{"formula": "β-Ga2O3", "sg": "C2/m", "case": "F on O's site next to a vacancy of Ga, charge -1, spin 1/2, on the Ga site with 4 O at a mean 1.84 Å and the O site with 3 Ga at a mean 1.91 Å, about Cs symmetry, nucleus: Ga with 4 O at 1.83 to 1.87 Å, 3.23 Å from the atom with the most spin, mean of 2 alike", "xc": "PBEsol on HSE06 geometries", "nuclear quadrupole coupling constant (NQCC) of gallium-69 [MHz]": 15.3, "integrated spin magnetization in the atom's Voronoi volume [electrons]": -0.001}